added bromine atom in amorphous Ti42Si8N50, averaged over cells
functional: r2SCAN
remark: not checked against measurements; the glass itself settled at a site, which makes this unsure; a most stable site has a host atom moved to another place, and a lower one may have been missed; a cell of the glass isn't fully settled; a site's energy may be too low, if the glass itself settled; a learned potential made the glass
zero-point correction to the solution energy at the most stable site (from Br2 gas): 0.02 eV